Ca$_3$Mg$_2$Cu$_2$P$_4$ in P$\bar{3}$m1 / r2SCAN / onset of the high-absorption region (α ≥ 10/μm): 2.202 eV / reflectance at 589 nm: 36.72 % / refractive index at 589 nm: 4.053 / 589 nm extinction coefficient: 0.291 / refractive index at 193 nm: 1.678 / 193 nm extinction coefficient: 2.052
Cs2CuRhF6 in Fm-3m / HSE06 / onset of the high-absorption region (α ≥ 10/μm): 2.886 eV / reflectance at 589 nm: 8.741 % / refractive index at 589 nm: 1.839
BiNbO$_4$ in C2/c / HSE06 / onset of the high-absorption region (α ≥ 10/μm): 3.931 eV / reflectance at 589 nm: 18.11 % / refractive index at 589 nm: 2.482 / 589 nm extinction coefficient: 0.000 / refractive index at 193 nm: 2.630 / 193 nm extinction coefficient: 1.358
MgGa$_2$HfO$_6$ in R3 / r2SCAN / onset of the high-absorption region (α ≥ 10/μm): 5.261 eV / reflectance at 589 nm: 11.06 % / refractive index at 589 nm: 1.996 / 589 nm extinction coefficient: 0.000 / refractive index at 193 nm: 2.543 / 193 nm extinction coefficient: 0.543
ZnGa2S2TeSe in P1, -0.8% uniaxial strain along [001] / HSE06 / onset of the high-absorption region (α ≥ 10/μm): 3.378 eV / reflectance at 589 nm: 20.51 % / refractive index at 589 nm: 2.655 / 589 nm extinction coefficient: 0.000 / refractive index at 193 nm: 2.585 / 193 nm extinction coefficient: 1.931
Ga$_5$H$_9$ in I4mm, at p = 1 GPa / HSE06+D3 / onset of the high-absorption region (α ≥ 10/μm): 3.664 eV / reflectance at 589 nm: 13.62 % / refractive index at 589 nm: 2.170 / 589 nm extinction coefficient: 0.000 / refractive index at 193 nm: 1.849 / 193 nm extinction coefficient: 1.369
LaBi$_2$O$_4$Cl in P4/mmm, biaxial ε$_∥$ = +1%, (001) plane / HISS / onset of the high-absorption region (α ≥ 10/μm): 4.291 eV / reflectance at 589 nm: 14.47 % / refractive index at 589 nm: 2.228 / 589 nm extinction coefficient: 0.000 / refractive index at 193 nm: 2.810 / 193 nm extinction coefficient: 1.033
Li$_8$SnGeO$_8$ in Amm2, shear strain of +4.5% between the [010] and [001] directions / DD-RSH-CAM / onset of the high-absorption region (α ≥ 10/μm): 7.431 eV / reflectance at 589 nm: 5.289 % / refractive index at 589 nm: 1.597 / 589 nm extinction coefficient: 0.000 / refractive index at 193 nm: 1.778 / 193 nm extinction coefficient: 0.000
orthorhombic CsPbBr$_3$, -1.6% [010] uniaxial strain / MGGAC / onset of the high-absorption region (α ≥ 10/μm): 4.575 eV / reflectance at 589 nm: 10.64 % / refractive index at 589 nm: 1.968 / 589 nm extinction coefficient: 0.000 / refractive index at 193 nm: 1.856 / 193 nm extinction coefficient: 1.325
CdSc$_2$SnO$_6$ in R3, +1% [0001] uniaxial strain, lateral dimensions fixed / r2SCAN / onset of the high-absorption region (α ≥ 10/μm): 4.438 eV / reflectance at 589 nm: 12.84 % / refractive index at 589 nm: 2.117 / 589 nm extinction coefficient: 0.000 / refractive index at 193 nm: 2.443 / 193 nm extinction coefficient: 1.342
SrCuSF in P4/nmm, -3.6% [001] uniaxial strain / HSE06 / onset of the high-absorption region (α ≥ 10/μm): 3.835 eV / reflectance at 589 nm: 14.39 % / refractive index at 589 nm: 2.223 / 589 nm extinction coefficient: 0.000 / refractive index at 193 nm: 2.265 / 193 nm extinction coefficient: 1.146
Al$_2$NP in R3m, biaxial ε$_∥$ = +1.6%, (10$\bar{1}$0) plane / AK13 / onset of the high-absorption region (α ≥ 10/μm): 3.541 eV / reflectance at 589 nm: 20.04 % / refractive index at 589 nm: 2.621 / 589 nm extinction coefficient: 0.013 / refractive index at 193 nm: 2.606 / 193 nm extinction coefficient: 2.211
BeZn3Se2Te2 in Pmm2 / HSE06 / onset of the high-absorption region (α ≥ 10/μm): 3.371 eV / reflectance at 589 nm: 21.95 % / refractive index at 589 nm: 2.763 / 589 nm extinction coefficient: 0.000 / refractive index at 193 nm: 2.215 / 193 nm extinction coefficient: 2.778
LiBiO$_2$ in P4/nmm / HSE06+D3 / onset of the high-absorption region (α ≥ 10/μm): 1.856 eV / reflectance at 589 nm: 16.50 % / refractive index at 589 nm: 2.176 / 589 nm extinction coefficient: 0.580 / refractive index at 193 nm: 1.992 / 193 nm extinction coefficient: 1.174
LuInS$_3$ in Cmc2$_1$, lattice fixed to that of ScInS$_3$ / r2SCAN+D3(BJ) / onset of the high-absorption region (α ≥ 10/μm): 3.463 eV / reflectance at 589 nm: 20.92 % / refractive index at 589 nm: 2.686 / 589 nm extinction coefficient: 0.000 / refractive index at 193 nm: 2.322 / 193 nm extinction coefficient: 1.443
Li$_2$BaSiO$_4$ in I$\bar{4}$2m / GW (G0W0 from HSE06) / onset of the high-absorption region (α ≥ 10/μm): 8.607 eV / reflectance at 589 nm: 6.141 % / refractive index at 589 nm: 1.659 / 589 nm extinction coefficient: 0.000 / refractive index at 193 nm: 1.815 / 193 nm extinction coefficient: 0.000
ZnLuAlSe$_4$ in I$\bar{4}$, at p = 1 GPa / HSE06 / onset of the high-absorption region (α ≥ 10/μm): 3.668 eV / reflectance at 589 nm: 24.39 % / refractive index at 589 nm: 2.952 / 589 nm extinction coefficient: 0.000 / refractive index at 193 nm: 2.215 / 193 nm extinction coefficient: 2.267
VCoNiSi$_3$ in R3m, +2.25% [1$\bar{1}$00] uniaxial strain / TASK / onset of the high-absorption region (α ≥ 10/μm): 1.312 eV / reflectance at 589 nm: 48.20 % / refractive index at 589 nm: 4.434 / 589 nm extinction coefficient: 2.170 / refractive index at 193 nm: 1.983 / 193 nm extinction coefficient: 2.448
PbGe$_3$Te$_4$ in R3m / LDA / onset of the high-absorption region (α ≥ 10/μm): 1.035 eV / reflectance at 589 nm: 62.18 % / refractive index at 589 nm: 5.204 / 589 nm extinction coefficient: 4.068 / refractive index at 193 nm: 0.794 / 193 nm extinction coefficient: 1.607
Ti$_4$Rh$_4$Sb$_3$As in P$\bar{4}$3m / LDA / onset of the high-absorption region (α ≥ 10/μm): 1.762 eV / reflectance at 589 nm: 62.70 % / refractive index at 589 nm: 6.383 / 589 nm extinction coefficient: 3.732 / refractive index at 193 nm: 1.491 / 193 nm extinction coefficient: 2.208
Ag2GeSTe2 in Cmc21, +1.6% uniaxial strain along [100] / r2SCAN / onset of the high-absorption region (α ≥ 10/μm): 1.024 eV / reflectance at 589 nm: 30.65 % / refractive index at 589 nm: 2.970 / 589 nm extinction coefficient: 1.170 / refractive index at 193 nm: 1.831 / 193 nm extinction coefficient: 1.959
Rb$_3$SF in Pm$\bar{3}$m / evGW@r2SCAN / onset of the high-absorption region (α ≥ 10/μm): 5.450 eV / reflectance at 589 nm: 6.589 % / refractive index at 589 nm: 1.691 / 589 nm extinction coefficient: 0.000 / refractive index at 193 nm: 2.209 / 193 nm extinction coefficient: 0.441
RbAlS$_2$ in P4$_2$/m / r2SCAN0 / onset of the high-absorption region (α ≥ 10/μm): 6.254 eV / reflectance at 589 nm: 6.234 % / refractive index at 589 nm: 1.665 / 589 nm extinction coefficient: 0.000 / refractive index at 193 nm: 2.140 / 193 nm extinction coefficient: 0.205
CaSnO$_3$ in P4/mbm / r2SCANh / onset of the high-absorption region (α ≥ 10/μm): 5.047 eV / reflectance at 589 nm: 9.820 % / refractive index at 589 nm: 1.913 / 589 nm extinction coefficient: 0.000 / refractive index at 193 nm: 2.212 / 193 nm extinction coefficient: 0.337
Mg$_2$LaTaO$_6$ in R$\bar{3}$, at p = 5 GPa / PBEsol / onset of the high-absorption region (α ≥ 10/μm): 4.513 eV / reflectance at 589 nm: 14.19 % / refractive index at 589 nm: 2.209 / 589 nm extinction coefficient: 0.000 / refractive index at 193 nm: 2.157 / 193 nm extinction coefficient: 1.259
BiSbO$_4$ in Cmmm / PBEsol / onset of the high-absorption region (α ≥ 10/μm): 2.062 eV / reflectance at 589 nm: 30.26 % / refractive index at 589 nm: 3.333
Cs$_2$MgCdAg$_2$S$_4$ in C222 / mBJ / onset of the high-absorption region (α ≥ 10/μm): 4.122 eV / reflectance at 589 nm: 12.38 % / refractive index at 589 nm: 2.085 / 589 nm extinction coefficient: 0.000 / refractive index at 193 nm: 1.972 / 193 nm extinction coefficient: 1.192
Ge$_2$ZrSnO$_6$ in P4/mmm / evGW0@r2SCAN / onset of the high-absorption region (α ≥ 10/μm): 3.149 eV / reflectance at 589 nm: 23.56 % / refractive index at 589 nm: 2.887 / 589 nm extinction coefficient: 0.000 / refractive index at 193 nm: 1.245 / 193 nm extinction coefficient: 1.378
InB$_3$N$_2$P$_2$ in Pmm2, biaxial ε$_∥$ = +3%, (010) plane / evGW@r2SCAN / onset of the high-absorption region (α ≥ 10/μm): 1.207 eV / reflectance at 589 nm: 32.89 % / refractive index at 589 nm: 3.079 / 589 nm extinction coefficient: 1.308 / refractive index at 193 nm: 2.359 / 193 nm extinction coefficient: 0.659
Cs$_2$GeClBr$_3$ in Immm / GAM / onset of the high-absorption region (α ≥ 10/μm): 2.356 eV / refractive index at 589 nm: 2.472 / refractive index at 193 nm: 1.641 / 193 nm extinction coefficient: 0.694
Bi$_2$InO$_4$F in C2/m, biaxial ε$_∥$ = -1.6%, (001) plane / PBEsol / onset of the high-absorption region (α ≥ 10/μm): 3.368 eV / reflectance at 589 nm: 21.31 % / refractive index at 589 nm: 2.715 / 589 nm extinction coefficient: 0.001 / refractive index at 193 nm: 2.145 / 193 nm extinction coefficient: 1.749
BaCaAl$_4$Se$_4$Te$_4$ in C222 / HSE06 / onset of the high-absorption region (α ≥ 10/μm): 3.740 eV / reflectance at 589 nm: 18.77 % / refractive index at 589 nm: 2.529 / 589 nm extinction coefficient: 0.000 / refractive index at 193 nm: 2.182 / 193 nm extinction coefficient: 2.167